Computed values

Au$_2$MgBa [No. 166]; MACE-MPA-0 (machine-learned potential); bulk modulus 38 GPa
In$_3$Ag$_8$ [No. 12]; PET-OMAD-S (machine-learned potential); bulk modulus 94 GPa
ordered Mg$_{0.75}$Zn$_{0.25}$Ge$_{0.5}$Si$_{0.5}$O$_3$ [No. 1]; MACE-MPA-0+D3(BJ) (machine-learned potential); bulk modulus 119 GPa
AuKTe$_2$ [No. 127]; PET-OMAD-S (machine-learned potential); bulk modulus 21 GPa
In4AlGaP4Sb2 [Cm, monoclinic]; PET-OMAD-S (machine-learned potential); bulk modulus 59 GPa
Ni$_5$Pt$_7$Co$_3$Mn [No. 44]; GGA-PBEsol; bulk modulus 236 GPa
Cu$_5$Ge [No. 65]; GGA-PBEsol; bulk modulus 156 GPa
Ca2PtO4 [Pbam]; r²SCAN; bulk modulus 132 GPa
Ni$_3$IrB$_2$ [No. 12]; GGA-PBEsol; bulk modulus 263 GPa
Bi$_2$Ca$_2$Sr$_2$S [No. 139]; GGA-PBEsol; bulk modulus 38 GPa
CoRhNb$_2$ [No. 123]; GGA-PBEsol; bulk modulus 235 GPa
ordered Sn$_{1.5}$Si$_{5.5}$C [No. 156]; PET-MAD-S 1.6 (machine-learned potential); bulk modulus 87 GPa
CdLi$_2$SiTeSe$_3$ [No. 8]; PET-OMAD-S (machine-learned potential); bulk modulus 35 GPa
Tl2InN3O6 [C2]; GGA-PBEsol; bulk modulus 24 GPa
In$_3$MnZr [No. 10]; PET-OMat-S (machine-learned potential) (remark: not the ground state); bulk modulus 67 GPa
Ti2Si5C7 [R3m]; GGA-PBEsol; bulk modulus 202 GPa
YLu3Si4 [Cm]; r²SCAN; bulk modulus 99 GPa
ordered K$_{0.5}$Na$_{0.5}$Li$_2$AgI$_4$ [No. 8]; GGA-PBEsol; bulk modulus 16 GPa
BaCuSbSe3 [P21/m]; GGA-PBEsol; bulk modulus 44 GPa
Fe3Ni2Pt4 [Imm2]; EAM (force field); bulk modulus 196 GPa
Ni$_2$CoMn [No. 139]; MEAM (force field); bulk modulus 184 GPa
Sn$_2$Al$_3$RuSc$_3$ [No. 189]; GGA-PBEsol; bulk modulus 93 GPa
ZnPd$_5$ [No. 12]; GGA-PBEsol; bulk modulus 192 GPa
SrCa2Te3 [Immm]; LDA; bulk modulus 43 GPa
Co$_8$FeY$_2$Lu [No. 160]; SevenNet-0 (machine-learned potential); bulk modulus 103 GPa
ordered In$_{0.5}$Al$_{0.5}$Se$_{0.75}$Te$_{0.25}$ [No. 6]; r²SCAN+D3(BJ); bulk modulus 25 GPa
BaSbSe2F [P21/c]; rVV10; bulk modulus 27 GPa
CaPtH4 [Immm, no. 71]; PET-MAD-S 1.6 (machine-learned potential); bulk modulus 49 GPa
V$_3$NbB$_4$ [No. 8]; PET-MAD-S 1.6 (machine-learned potential); bulk modulus 240 GPa
GaV$_4$C$_3$ [No. 194]; GGA-PBEsol; bulk modulus 241 GPa
Ca4Ru4BC3 [I4mm]; PET-MAD-S 1.6 (machine-learned potential); bulk modulus 66 GPa
CrSnAgSe$_3$ [No. 63]; GGA-PBEsol; bulk modulus 44 GPa